DFT-PBEsol gives Nb2Mo5 (space group C2/m) (biaxially strained by -1.5% in the (001) plane) a volume of 15.6 A^3/atom.